Simulation summary

When the aqueous cleavage of the Si-Si bond of SiH(NH2)2-SiH3 (a cluster model of silicon-rich nitride) by HF2⁻ (3 extra explicit H2O, [etchant] = 1 M, associative pathway) is calculated with ωB97M-V/C-PCM//B3LYP-D4 (remark: this method missed its lab check; in ωB97M-V/SMD it lies below a neighboring minimum, so is no barrier from that side), the Gibbs free energy of the first transition state (Si-F bond formation) relative to the separated reactants at 25 °C is 48.3 kJ/mol. When the acid hydrolysis of the Ge–F bond in [GeF₄–F]⁻ by H₃O⁺ in aqueous solution (3 extra explicit H2O, [etchant] = 1 M, associative pathway) is calculated with PBE0-D3(BJ)/SMD//B3LYP-D4 (remark: this method missed its lab check; a structure keeps a stray imaginary mode), the Gibbs free energy of the first transition state (Ge-O bond formation) relative to the separated reactants at 25 °C is 33.0 kJ/mol. We ran ωB97M-V/C-PCM//B3LYP-D4 on Si-Br scission by HF₂⁻ (aq., SiH₂(SiH₃)-Br cluster for post-halogen-etch Si) (3 extra explicit H2O, [etchant] = 1 M, associative pathway) (remark: this method missed its lab check; no saddle was found, so a constrained structure stands in for it; in ωB97M-V/SMD it lies below a neighboring minimum, so is no barrier from that side) and found that its Gibbs free energy of the first transition state (Si-F bond formation) relative to the separated reactants at 25 °C is 34.1 kJ/mol. When the aqueous cleavage of the Ge-O bond of Ge(OH)3-OGe(OH)3 (a cluster model of GeO2) by HCl (3 further explicit waters, etchant at 1 mol/L, its parts already together, associative path) is calculated with ωB97M-V/SMD//B3LYP-D4 (remark: this method missed its lab check; in ωB97M-V/SMD it lies below a neighboring minimum, so is no barrier from that side), the Gibbs free energy of the first transition state (Ge-Cl bond formation) relative to the separated reactants at 25 °C is 18.3 kJ/mol and the relative free energy of the second transition structure (H transfer) at 25 °C, with the sum of the isolated reactants set to zero is 12.5 kJ/mol. We ran ωB97M-V/SMD//B3LYP-D4 on the aqueous cleavage of the Si-H bond of SiH(SiH3)2-H (a cluster model of silicon) by HF with acetic acid (with 3 extra water molecules treated explicitly, 1 mol L⁻¹ preassembled etchant, via an associative pathway) (remark: this method missed its lab check; in ωB97M-V/SMD it lies below a neighboring minimum, so is no barrier from that side) and found that its first transition-state Gibbs energy referenced to infinitely separated reactants (silicon–fluorine bond formation and 3 hydrogen transfers, 25 °C) is 81.0 kJ/mol and its Gibbs free energy of TS2 (Si–H cleavage and 2 H transfers) relative to the separated reactants at 25 °C is 80.7 kJ/mol. We ran PBE0-D3(BJ)/SMD//B3LYP-D4 on Si–C bond scission in Si(OH)F₂-CH₃, a molecular model of low-k organosilicate glass, via acidic hydrolysis with H₃O⁺ in water (3 extra explicit H2O, [etchant] = 1 M, associative pathway) (remark: this method missed its lab check; in ωB97M-V/SMD it lies below a neighboring minimum, so is no barrier from that side; probably too high, as the hydronium must stay beside the bond) and found that its relative Gibbs energy of TS1 (Si-O bond forming and H transfer, 25 °C, separated reactants taken as zero) is 67.5 kJ/mol. When the aqueous cleavage of the Ga-P bond of Ga(OH)2(H2O)-PH2 (a cluster model of GaP) by OH⁻ (4 further explicit waters, etchant at 1 mol/L, hydrolysis) is calculated with r2SCAN-D4/SMD//B3LYP-D4 (remark: this method missed its lab check; the vibrations don't confirm a saddle; includes the metal's uptake of water; the metal may hold too few waters), the ΔG‡ of the first step (concerted Ga–O formation and Ga–P cleavage) measured from the separated reactants at 25 °C is 30.3 kJ/mol. We ran PBE0-D3(BJ)/SMD//B3LYP-D4 on water-induced Si–Cl bond scission in the SiH(SiH₃)₂–Cl cluster model of post-halogen-etch Si in aqueous media (microsolvated by 3 additional waters, in pure water, associative channel) (remark: this method missed its lab check; no saddle was found, so a constrained structure stands in for it) and found that its Gibbs free energy of the first transition state (Si-O bond formation) relative to the separated reactants at 25 °C is 30.2 kJ/mol. When the aqueous In(OH)₂(H₂O)-AsH₂ + H₂SO₄ reaction (In–As cleavage, InAs cluster model) (pathway with the new ligand coordinating to the metal first, 3 additional explicit waters, preformed etchant complex at 1 mol/L) is calculated with ωB97M-V/SMD//B3LYP-D4 (remark: this method missed its lab check; a structure keeps a stray imaginary mode; includes the metal's uptake of water; the metal may hold too few waters), the Gibbs free energy of the first transition state (In-O bond formation) relative to the separated reactants at 25 °C is -57.4 kJ/mol. When Si–Ge bond cleavage in SiH₂(GeH₃)-GeH₃ (a cluster model of SiGe) by NH₂O⁻ in aqueous solution (3 extra explicit H2O, [etchant] = 1 M, associative pathway) is calculated with LC-ωPBE-D3(BJ)/SMD//B3LYP-D4 (remark: this method missed its lab check; no saddle was found, so a constrained structure stands in for it), the Gibbs free energy of the first transition state (Si-O bond formation) relative to the separated reactants at 25 °C is 30.7 kJ/mol. We ran r2SCAN-D4/SMD//B3LYP-D4 on the NH₃-aided aqueous reaction of water with the SiGe model cluster Si(GeH₃)(OH)₂-GeH₃ that breaks the Si–Ge bond (3 extra explicit H2O, [etchant] = 1 M, associative pathway) (remark: this method missed its lab check; in ωB97M-V/SMD it lies below a neighboring minimum, so is no barrier from that side) and found that its Gibbs free energy of the first transition state (Si-O bond formation) relative to the separated reactants at 25 °C is 48.6 kJ/mol and its Gibbs free energy ΔG at 25 °C of the second transition state, in which the Si–Ge bond breaks and H is transferred, referenced to infinitely separated reactants is 36.0 kJ/mol. When hydrolytic Si–N scission mediated by aqueous NH₃ in a Si(NH₂)₃-NHSiH₃ cluster representing silicon nitride (3 extra explicit H2O, [etchant] = 1 M, associative pathway) is calculated with r2SCAN-D4/SMD//B3LYP-D4 (remark: this method missed its lab check; in ωB97M-V/SMD it lies below a neighboring minimum, so is no barrier from that side), the relative Gibbs energy of TS1 (Si-O bond forming and H transfer, 25 °C, separated reactants taken as zero) is 49.0 kJ/mol.